[r²SCAN] rhombohedral bismuth ferrite, +2.25% shear strain between [1-100] and [0001]: highest spin moment of any atom = 3.955 Bohr magnetons, elastic strain energy = 0.715 meV per atom, τ = 0.791 GPa [measured: unstrained BiFeO3 (R3c): ordered moment 3.8 μB (for Fe, approximate)]
[vdW-DF] NbMoSe4 [Pm]: electronic density of states near the Fermi level (within about 0.2 eV) = 0.697 states/eV per atom
[M05-2X] C14H30Cl2N4O8 [P1], at 1 GPa: calculated VBM–CBM gap = 8.83 eV
[r²SCAN] Ni2AuSn4 [R-3m], at 16 GPa: change in cell volume = -10.99 %
[r²SCAN] Ni3AuCu2Sb2 [Amm2]: electronic density of states near the Fermi level (within about 0.2 eV) = 0.534 states/eV per atom
[MACE-MPA-0 (machine-learned potential)] CeIrCoSi2 [I-4m2]: single-crystal elastic constant C44 = 85.19 GPa, Poisson's ratio from the Hill-averaged bulk and shear moduli = 0.275, vL (polycrystal) = 5.182 km/s, transverse wave speed cT in a polycrystalline solid = 2.889 km/s, θD from elastic constants = 377.9 K
[MS-PBEl] La5Bi4Sb [Immm]: electronic density of states near the Fermi level (within about 0.2 eV) = 0.131 states/eV per atom
[GGA-PBEsol] FeNi4Zn3 [P4/mmm]: softest optical mode frequency at q = 0 (negative if unstable) = 88.94 cm⁻¹
[TASK] ZrPt2S6 [C2/m], -1.5% uniaxial strain along [010]: calculated smallest valence-to-conduction band gap at the same k-point = 1.667 eV
[r²SCAN] Hf5ZrZn2O2 [Amm2], at 4 GPa: average volume per atom = 15.9 A^3/atom
[DFT-LDA] GaBP2 [Aem2] (remark: doubtful: the gap is so narrow that the bands may be crossed or inverted): calculated smallest valence-to-conduction band gap at the same k-point = 0.685 eV
[GAM] CdIn7 [Fm-3m]: calculated VBM–CBM gap = 0.00 eV
[GGA-PBEsol] CrMoRu6 [P-6m2], +2% uniaxial strain along [11-20]: average volume per atom = 13.5 A^3/atom
[r²SCAN] TaTiNbW4Cr [R-3m], R-3m order with 100% unlike pairs: electronic density of states near the Fermi level (within about 0.4 eV) = 0.838 states/eV per atom, total energy with respect to the R3m-ordered phase = -0.314 meV per atom
[GGA-PBEsol] Fe2Pd7 [P-62m]: net magnetization = 0.95 μ_B/atom
[SCAN] Hf2MoMn3 [R-3m] (remark: doubtful): electronic density of states near the Fermi level (within about 0.2 eV) = 0.689 states/eV per atom, electron spin polarization in an energy window around EF = -17.26 %, highest spin moment of any atom = 2.132 Bohr magnetons